Computed values

amorphous form of InGaZnO₄, Zn atom (neighbours O at 1.91, 1.94 and 1.98 Å; H at 1.71 Å; nearest metal Zn at 2.87 Å; 1.71 Å from the defect) at interstitial H (charge -1; as H on metal; nearest metals Zn at 1.7 Å, In at 1.9 Å, Zn at 2.7 Å, In at 2.9 Å and Ga at 3.3 Å) | LAK ΔSCF on r2SCAN geometries (remark: not checked against measurements; a learned potential made the glass; usually not the lowest form at this charge; includes a lasting rearrangement of the glass; without the cell's charged background, about 0.2 eV higher per unit of positive charge) | core-level Zn 2p binding-energy shift (relative to its element's mean in the defect-free film) 0.14 eV